ordered Sn0.75Ge0.25O2 [Cmmm, No. 65], substitutional Sb on the Sn site (site 1 of 2), site fraction 1/6; GGA-PBEsol (remark: doubtful); substitution energy 1.32 eV
SrPb3S2Se2 [R-3m, No. 166], substitutional K on the Sr site, site fraction 1/4; PET-OMAD-S (machine-learned potential); substitution energy 2.04 eV
MoAlSi [P3212, No. 153], substitutional Sn on the Al site, site fraction 1/9; DFT-LDA (remark: doubtful: it includes the strain energy of another functional's geometry); substitution energy 1.45 eV
beta-Y2Si2O7, substitutional Ge on the Si site, site fraction 1/6; GGA-PBE (remark: doubtful: it includes the strain energy of another functional's geometry); substitution energy 3.86 eV
ordered GaTe0.75Se0.25 [P-3m1, No. 164], substitutional Sb on the Te site (site 3 of 3), site fraction 1/18; DFT-LDA (remark: doubtful: it includes the strain energy of another functional's geometry); substitution energy 0.98 eV
Hf5GaSn3 [P63/mcm, No. 193], substitutional Ti on the Hf site (8-fold site), site fraction 1/20; MACE-MPA-0 (machine-learned potential); substitution energy 0.03 eV
ordered Cd0.5Zn0.5O [P3m1, No. 156], substitutional Cu on the Zn site (site 2 of 2), site fraction 1/8; MACE-MPA-0+D3(BJ) (machine-learned potential); substitution energy 2.38 eV
GeBi2Te4 [R-3m, No. 166], substitutional Al on the Ge site, site fraction 1/4; DFT-LDA; substitution energy -0.31 eV
ordered Sn0.125Si0.375Ge0.5 [Cm, No. 8], substitutional Al on the Si site (site 1 of 3), site fraction 1/12; MACE-MPA-0 (machine-learned potential); substitution energy 0.11 eV
TaNbO5 [P21/m, No. 11], substitutional P on the O site (next to 1 Nb and 1 Ta), site fraction 1/20; SevenNet-l3i5 (machine-learned potential); substitution energy 5.71 eV
B12AsP [R3m], C substituting for B (site 1 of 4), 1 in 48; DFT-LDA (remark: doubtful: it includes the strain energy of another functional's geometry); substitution energy 2.97 eV
orthorhombic PtSi, substitutional Ir on the Pt site, site fraction 1/16; GGA-PBE; substitution energy -0.33 eV
HfZrSi2O8 [I-4m2, No. 119], substitutional Ga on the Si site (site 2 of 2), site fraction 1/6; SevenNet-l3i5 (machine-learned potential); substitution energy 5.52 eV
ThCoSn [P-62m, No. 189], substitutional Al on the Sn site, site fraction 1/9; MACE-MPA-0 (machine-learned potential); substitution energy 0.07 eV
TiSi3C4 [P3m1, No. 156], substitutional In on the Si site (site 1 of 3), site fraction 1/12; DFT-LDA (remark: doubtful: it includes the strain energy of another functional's geometry); substitution energy 3.99 eV
ZrSnS4 [P-3m1, No. 164], substitutional As on the S site (site 2 of 4), site fraction 1/24; SevenNet-l3i5+D3(BJ) (machine-learned potential); substitution energy 1.40 eV